{"formula": "Li3BiO4", "sg": "Pmn21", "xc": "PBE", "electron effective mass m* [m_e]": 0.52}
{"formula": "MgZnGa4O8", "sg": "F-43m", "case": "(110) biaxial strain, ε = +2.4%", "xc": "PBE", "electron effective mass m* [m_e]": 0.23}
{"formula": "SnSi3C4", "sg": "Amm2", "case": "-0.8% uniaxial strain along [100]", "xc": "PBE", "electron effective mass m* [m_e]": 0.30}
{"formula": "Mg2Cd4S3Se3", "sg": "P3m1", "xc": "r2SCAN", "electron effective mass m* [m_e]": 0.18}
{"formula": "HfZr3O8", "sg": "P2", "xc": "PBEsol", "electron effective mass m* [m_e]": 1.37}
{"formula": "Cu2InAlO4", "sg": "P-3m1", "xc": "PBE", "electron effective mass m* [m_e]": 0.52}
{"formula": "Li2GeMoO6", "sg": "R-3", "case": "pressurized to 4 GPa", "xc": "optB88-vdW", "remark": "doubtful", "electron effective mass m* [m_e]": 1.57}
{"formula": "Ga2Al3P2As3", "sg": "R3m", "case": "uniaxially strained by +3% along [1-100]", "xc": "LDA", "electron effective mass m* [m_e]": 0.12}